Computed values

We ran r2SCAN on the (10-2) surface of monoclinic SrBi2 (space group P2_1/m) and found that its surface formation energy is 0.38 J/m^2.

When the (312) surface of tetragonal ZnBe4Te5 (space group I-4) is calculated with r2SCAN+rVV10, the surface formation energy is 0.55 J/m^2.

When the (20-21) surface of BaPt (space group P63/mmc) is calculated with r2SCAN+rVV10, the surface formation energy is 0.88 J/m^2.

We ran r2SCAN on the (111) surface of orthorhombic Y2CuO4 (space group Cmce) and found that its surface formation energy is 1.28 J/m^2.

When the (001) surface of monoclinic Fe3Ni6Zn (space group P2_1/m) is calculated with r2SCAN, the surface formation energy is 2.37 J/m^2.

We ran PBEsol on the (10-11) surface of CrTa11N12 (space group R32) and found that its surface formation energy is 3.19 J/m^2.

We ran r2SCAN on the (13-1) surface of monoclinic AgSn2Sb3 (space group Cc) and found that its surface formation energy is 0.44 J/m^2.

When the (201) surface of V6IrGa (space group Pm-3) is calculated with r2SCAN, the surface formation energy is 2.94 J/m^2.